Computed values

We ran HSE06 at r2SCAN's lattice on the Si-Si pair (Si(C)–Si(C)) in 4H-SiC (4H host, defect with charge +1 and Cs point-group symmetry) and found that its mean Si–Si distance (defect Si to 4 neighbours) is 2.182 Å. We ran r2SCAN+rVV10 on an MFM capacitor at V = 0 (film: Pca21 Hf0.5Zr0.5O2 (001), both electrodes: Mo (110)) (8 cation planes thick, ordered alloy, bcc Mo strained to fit the film, single domain, polarization counted from cubic fluorite, with Sn in place of all the outermost cations at its top interface, polarized away from the top interface, planes counted from the interface that the polarization points away from) (remark: not checked against measurements; an interface reacted) and found that its local density of states at the Fermi energy in cation plane 1 is 0.063 per eV per cation, its local density of states at the Fermi energy in cation plane 2 is 0.0053 per eV per cation, its local density of states at the Fermi energy in cation plane 3 is 0.00055 per eV per cation, its local density of states at the Fermi energy in cation plane 4 is 5.1e-05 per eV per cation, its local density of states at the Fermi energy in cation plane 5 is 4.3e-05 per eV per cation and its local density of states at the Fermi energy in cation plane 6 is 0.00057 per eV per cation. When one impact of a neutral 5 eV O atom on bare TiN(100) surface (0 K slab, normal-incidence trajectory whose line lies 1.08 Å from N at the top and 1.12 Å from Ti 0.2 Å under the top) is calculated with r2SCAN molecular dynamics (remark: one trajectory, not a mean), the largest depth attained by O along the inward normal from the uppermost host atom (negative above it) is -0.79 Å, the distance of closest approach between the projectile and any N atom is 1.73 Å and the distance of closest approach between the projectile and any Ti atom is 1.36 Å. When the intermediate in the aqueous cleavage of the Si-O bond of Si(OSiH3)(OH)2-OSiH3 (a cluster model of SiO2) by OH⁻ (1 further explicit water, etchant at 1 mol/L, associative path; at this point: adduct) is calculated with ωB97M-V/SMD//B3LYP-D4, the WBI of the Si–O bond to the leaving group is 0.51, the charge of the central Si in Knizia's intrinsic atomic orbital scheme is 1.85 e and the IAO atomic charge on the departing O atom is -1.01 e.